Si(100)-(2×1), with one F on each dimer atom, Ta atom (bonded to 5 Cl, and to F of the surface) of intact adsorbed TaCl5, coverage 0.85 per nm² / HSE06 ΔSCF on r2SCAN+rVV10 geometries (remark: not checked against measurements; less sure, as electrons probably drifted into a level that the hole pulls down; less sure for a transition metal in a compound) / core-level Ta 4f7/2 binding-energy shift (relative to Ta bonded to 5 Cl in gaseous TaCl5) -0.99 eV